Computed values

Au4S4Zr [I-42m] by r2SCAN → formation energy -0.4 eV/atom
ScCuZnAl [F-43m] by MACE-MPA-0 (machine-learned potential) → formation energy -0.4 eV/atom
Ni2Ge2TeSe [P21] by r2SCAN → formation energy -0.2 eV/atom
As3CsCu2Mg2 [Pmmm] by SevenNet-l3i5 (machine-learned potential) → formation energy -0.3 eV/atom
GeMn4SiTa2 [P4/mmm] by HSE06 (remark: doubtful: it relaxed to a cell whose proportions differ from the given one's by over 8%) → formation energy 0.0 eV/atom
MgO5Zn4 [Immm] by HSE06 (remark: doubtful: it includes the strain energy of another functional's geometry) → formation energy -1.7 eV/atom
W5MoNi2 [P-4m2] by r2SCAN → formation energy 0.2 eV/atom
BeMg2Te5Zn2 [I-4m2] by r2SCAN → formation energy -0.7 eV/atom
ScHf3Co8 [R3m] by r2SCAN (remark: doubtful: a missing or small moment may come from starting with too little spin, or none) → formation energy -0.2 eV/atom
AgAs2Cs4Cu [C2/m] by PET-OMAD-S (machine-learned potential) → formation energy -0.3 eV/atom
Y2N3 [P-3m1] by PBEsol → formation energy -0.6 eV/atom
FeNaP2Ru [C2] by LAK (remark: doubtful: it includes the strain energy of another functional's geometry) → formation energy -0.4 eV/atom
Fe3HfSb2Ti [R3m] by HSE06 → formation energy 0.0 eV/atom
Cd4Hg2S5Se [P3m1] by LDA (remark: doubtful: it includes the strain energy of another functional's geometry) → formation energy -0.5 eV/atom
36H-CSi by OFR2 → formation energy -0.3 eV/atom [experiment: CSi (β, F-43m): formation enthalpy = -65 kJ/mol, or -0.337 eV/atom (298.15 K)]
SnTe4W [Cm] by vdW-DF3-opt2 (remark: doubtful: it includes the strain energy of another functional's geometry) → formation energy 0.1 eV/atom
As3MoPRe [Cm] by PET-OMat-S (machine-learned potential) → formation energy -0.2 eV/atom
Cr2Ru3Ga [P4/mmm] by SevenNet-0 (machine-learned potential) → formation energy -0.1 eV/atom
Cu4HfMg [F-43m] by RPA@r²SCAN → formation energy -0.1 eV/atom
CdHgTe3Zn [P3m1] by LDA → formation energy -0.3 eV/atom
CoPdTi2 [Pm] by RPA@r²SCAN (remark: doubtful: it includes the strain energy of another functional's geometry) → formation energy -0.4 eV/atom
Cd8S3SeTe4 [C2] by LAK (remark: doubtful: it includes the strain energy of another functional's geometry) → formation energy -0.7 eV/atom
Ag2Nb [P6/mmm] by BLYP → formation energy 0.3 eV/atom
Co3PtSi8 [Cmmm] by r2SCAN → formation energy -0.4 eV/atom